Computed values

orthorhombic lead bismuth niobate by r²SCAN -> ⟨V_Bader⟩(Pb) 18.6 Å³, ⟨V_Bader⟩(Bi) 19.7 Å³, ⟨V_Bader⟩(Nb) 9.2 Å³, ⟨V_Bader⟩(O) 13.4 Å³
hexagonal CaCo3Rh3As4 (P-6m2) by r²SCAN -> ⟨V_Bader⟩(Ca) 12.2 Å³, ⟨V_Bader⟩(Co) 11.2 Å³, ⟨V_Bader⟩(Rh) 17.0 Å³, ⟨V_Bader⟩(As) 16.4 Å³
V4CTe5 (C2/m) by r²SCAN+rVV10 -> ⟨V_Bader⟩(V) 10.5 Å³, ⟨V_Bader⟩(C) 12.5 Å³, ⟨V_Bader⟩(Te) 31.5 Å³
MgZn6Ga6 (P6/mmm) by r²SCAN -> ⟨V_Bader⟩(Mg) 7.8 Å³, ⟨V_Bader⟩(Zn) 15.0 Å³, ⟨V_Bader⟩(Ga) 19.6 Å³
tetragonal LaY3Mg4 (P4/mmm) by r²SCAN -> ⟨V_Bader⟩(La) 32.3 Å³, ⟨V_Bader⟩(Y) 24.5 Å³, ⟨V_Bader⟩(Mg) 30.7 Å³
orthorhombic Sc2Ru2Ga (Immm) by r²SCAN -> ⟨V_Bader⟩(Sc) 11.2 Å³, ⟨V_Bader⟩(Ru) 23.9 Å³, ⟨V_Bader⟩(Ga) 17.3 Å³
Na2CrV2Se6 (C2/m) by r²SCAN -> ⟨V_Bader⟩(Na) 9.7 Å³, ⟨V_Bader⟩(Cr) 10.5 Å³, ⟨V_Bader⟩(V) 10.4 Å³, ⟨V_Bader⟩(Se) 31.7 Å³
cubic cobalt diselenide (Pa-3) by r²SCAN -> ⟨V_Bader⟩(Co) 11.1 Å³, ⟨V_Bader⟩(Se) 20.0 Å³